[r2SCAN+rVV10] Ga₂SrBr₆ (R3): electron effective mass for density of states calculations = 1.3 mₑ, effective density of states for electrons at T = 300 K = 3.8e+19 cm⁻³, CB1–CB2 separation = 1.03 eV, hole eff. mass = 3.4 mₑ, hole density-of-states effective mass = 10 mₑ, N_v at 300 K = 8.5e+20 cm⁻³
[r2SCAN+rVV10] K2LiCaBr5 (Cmc21): electron effective mass for density of states calculations = 1.4 mₑ, effective density of states for electrons at T = 300 K = 4.1e+19 cm⁻³, CB1–CB2 separation = 0.05 eV, hole eff. mass = 4.7 mₑ, hole density-of-states effective mass = 6.7 mₑ, N_v at 300 K = 4.3e+20 cm⁻³
[r2SCAN+rVV10] Tb₂SmK₃Te₆ (C2/m): electron effective mass for density of states calculations = 1.3 mₑ, effective density of states for electrons at T = 300 K = 3.8e+19 cm⁻³, CB1–CB2 separation = 0.24 eV, hole eff. mass = 0.52 mₑ, hole density-of-states effective mass = 1.0 mₑ, N_v at 300 K = 2.5e+19 cm⁻³
[r2SCAN+rVV10] InGeF₃ (Cm): electron effective mass for density of states calculations = 0.97 mₑ, effective density of states for electrons at T = 300 K = 2.4e+19 cm⁻³, CB1–CB2 separation = 1.81 eV, hole eff. mass = 0.88 mₑ, hole density-of-states effective mass = 1.1 mₑ, N_v at 300 K = 3.1e+19 cm⁻³
[r2SCAN+U] Co₆Ba₆O₁₆F (Cm): electron effective mass for density of states calculations = 7.7 mₑ, effective density of states for electrons at T = 300 K = 5.3e+20 cm⁻³, energy distance to the next-lowest conduction band with the same spin orientation = 0.03 eV, hole eff. mass = 29 mₑ, hole density-of-states effective mass = 12 mₑ, N_v at 300 K = 1e+21 cm⁻³
[r2SCAN+rVV10] K2AgCuCl4 (Imma): electron effective mass for density of states calculations = 0.47 mₑ, effective density of states for electrons at T = 300 K = 8.1e+18 cm⁻³, CB1–CB2 separation = 1.64 eV, hole eff. mass = 27 mₑ, hole density-of-states effective mass = 20 mₑ, N_v at 300 K = 2.3e+21 cm⁻³
[r2SCAN] Ce₂LiRb₃O₆ (C2/m): electron effective mass for density of states calculations = 14 mₑ, effective density of states for electrons at T = 300 K = 1.3e+21 cm⁻³, CB1–CB2 separation = 0.03 eV, hole eff. mass = 4.3 mₑ, hole density-of-states effective mass = 12 mₑ, N_v at 300 K = 9.9e+20 cm⁻³
[r2SCAN] lanthanum indate (P6₃cm): electron effective mass for density of states calculations = 0.43 mₑ, effective density of states for electrons at T = 300 K = 7e+18 cm⁻³, CB1–CB2 separation = 0.65 eV, hole eff. mass = 4.6 mₑ, hole density-of-states effective mass = 15 mₑ, N_v at 300 K = 1.4e+21 cm⁻³
[r2SCAN] Pr2NF3 (C2/m): electron effective mass for density of states calculations = 5.4 mₑ, effective density of states for electrons at T = 300 K = 3.1e+20 cm⁻³, CB1–CB2 separation = 0.45 eV, hole eff. mass = 2.2 mₑ, hole density-of-states effective mass = 6.3 mₑ, N_v at 300 K = 4e+20 cm⁻³
[r2SCAN] ThSF₂ (Pmmn): electron effective mass for density of states calculations = 12 mₑ, effective density of states for electrons at T = 300 K = 1.1e+21 cm⁻³, CB1–CB2 separation = 0.00 eV, hole eff. mass = 0.69 mₑ, hole density-of-states effective mass = 0.86 mₑ, N_v at 300 K = 2e+19 cm⁻³
[r2SCAN+U] VInMgO₄ (C2/m): electron effective mass for density of states calculations = 5.8 mₑ, effective density of states for electrons at T = 300 K = 3.5e+20 cm⁻³, energy distance to the next-lowest conduction band with the same spin orientation = 0.26 eV, hole eff. mass = 27 mₑ, hole density-of-states effective mass = 19 mₑ, N_v at 300 K = 2.1e+21 cm⁻³
[r2SCAN] Ca2ScGaSe5 (Cmc21): electron effective mass for density of states calculations = 0.72 mₑ, effective density of states for electrons at T = 300 K = 1.5e+19 cm⁻³, CB1–CB2 separation = 0.10 eV, hole eff. mass = 0.95 mₑ, hole density-of-states effective mass = 0.89 mₑ, N_v at 300 K = 2.1e+19 cm⁻³
[r2SCAN] InCr3S5 (C2/m): electron effective mass for density of states calculations = 4.8 mₑ, effective density of states for electrons at T = 300 K = 2.6e+20 cm⁻³, energy distance to the next-lowest conduction band with the same spin orientation = 0.01 eV, hole eff. mass = 3.9 mₑ, hole density-of-states effective mass = 4.3 mₑ, N_v at 300 K = 2.2e+20 cm⁻³
[r2SCAN] DyCuTe₂O₆Cl (P2₁/c): electron effective mass for density of states calculations = 18 mₑ, effective density of states for electrons at T = 300 K = 1.9e+21 cm⁻³, energy distance to the next-lowest conduction band with the same spin orientation = 0.00 eV, hole eff. mass = 35 mₑ, hole density-of-states effective mass = 19 mₑ, N_v at 300 K = 2e+21 cm⁻³
[r2SCAN+rVV10] SnTl₂Cl₄F₂ (C2/m): electron effective mass for density of states calculations = 0.86 mₑ, effective density of states for electrons at T = 300 K = 2e+19 cm⁻³, CB1–CB2 separation = 2.48 eV, hole eff. mass = 0.84 mₑ, hole density-of-states effective mass = 0.84 mₑ, N_v at 300 K = 1.9e+19 cm⁻³
[r2SCAN+rVV10] C₈H₂₀AlN₃ (P1̄): electron effective mass for density of states calculations = 0.86 mₑ, effective density of states for electrons at T = 300 K = 2e+19 cm⁻³, CB1–CB2 separation = 0.75 eV, hole eff. mass = 8.4 mₑ, hole density-of-states effective mass = 6.1 mₑ, N_v at 300 K = 3.8e+20 cm⁻³
[r2SCAN] Pu₂Ac₂O₇ (Fd3̄m): electron effective mass for density of states calculations = 8.8 mₑ, effective density of states for electrons at T = 300 K = 6.6e+20 cm⁻³, energy distance to the next-lowest conduction band with the same spin orientation = 0.04 eV, opposite-spin CB edge relative to the overall CB minimum = 0.29 eV, hole eff. mass = 14 mₑ, hole density-of-states effective mass = 9.6 mₑ
[r2SCAN+rVV10] CaKIBr₂ (Cmcm): electron effective mass for density of states calculations = 1.0 mₑ, effective density of states for electrons at T = 300 K = 2.6e+19 cm⁻³, CB1–CB2 separation = 0.06 eV, hole eff. mass = 1.2 mₑ, hole density-of-states effective mass = 3.6 mₑ, N_v at 300 K = 1.7e+20 cm⁻³
[r2SCAN] InKF₃ (C2/m): electron effective mass for density of states calculations = 1.1 mₑ, effective density of states for electrons at T = 300 K = 2.7e+19 cm⁻³, CB1–CB2 separation = 2.36 eV, hole eff. mass = 2.3 mₑ, hole density-of-states effective mass = 4.7 mₑ, N_v at 300 K = 2.5e+20 cm⁻³
[r2SCAN+rVV10] CeK₂Cl₈ (C2/m): electron effective mass for density of states calculations = 36 mₑ, effective density of states for electrons at T = 300 K = 5.3e+21 cm⁻³, CB1–CB2 separation = 0.17 eV, hole eff. mass = 6.2 mₑ, hole density-of-states effective mass = 5.9 mₑ, N_v at 300 K = 3.6e+20 cm⁻³
[r2SCAN+rVV10] C₁₅H₁₄O₇ (P2₁): electron effective mass for density of states calculations = 19 mₑ, effective density of states for electrons at T = 300 K = 2.1e+21 cm⁻³, CB1–CB2 separation = 0.00 eV, hole eff. mass = 15 mₑ, hole density-of-states effective mass = 13 mₑ, N_v at 300 K = 1.2e+21 cm⁻³
[r2SCAN+rVV10] Rb₄Th₂P₆Se₁₈ (P1̄): electron effective mass for density of states calculations = 5.4 mₑ, effective density of states for electrons at T = 300 K = 3.1e+20 cm⁻³, CB1–CB2 separation = 0.01 eV, hole eff. mass = 2.3 mₑ, hole density-of-states effective mass = 3.5 mₑ, N_v at 300 K = 1.6e+20 cm⁻³
[r2SCAN+rVV10] C₃₀H₂₆MnN₄O₄S₂ (P1̄): electron effective mass for density of states calculations = 7.0 mₑ, effective density of states for electrons at T = 300 K = 4.6e+20 cm⁻³, energy distance to the next-lowest conduction band with the same spin orientation = 0.02 eV, opposite-spin CB edge relative to the overall CB minimum = 0.02 eV, hole density-of-states effective mass = 12 mₑ, N_v at 300 K = 1e+21 cm⁻³
[r2SCAN+rVV10] SrLiKBr₄ (P2₁/m): electron effective mass for density of states calculations = 0.37 mₑ, effective density of states for electrons at T = 300 K = 5.6e+18 cm⁻³, CB1–CB2 separation = 0.90 eV, hole eff. mass = 1.2 mₑ, hole density-of-states effective mass = 2.5 mₑ, N_v at 300 K = 1e+20 cm⁻³